DFT results

C5H12ClN3O2 (P2_1, monoclinic)
functional: hybrid DFT (HSE06)
calculated smallest direct band-gap energy Eg,dir: 6.14 eV
calculated band gap including spin-orbit coupling: 6.08 eV